With DFT (r2SCAN), we obtain for an O atom (bonded to 1 In, 1 Ga and 1 Zn; 3.95 Å from the defect) at an O vacancy (charge +2; the missing O was bonded to 3 In; nearest metals In at 2.4 Å, In at 2.6 Å, In at 2.9 Å, Zn at 3.1 Å and In at 4.0 Å) in amorphous InGaZnO4 of low density (4.75 g/cm³) (remark: such values missed their lab check; a learned potential made the glass) a ¹⁷O quadrupolar coupling constant C_Q of 5.88 MHz and a quadrupolar asymmetry of 0.77.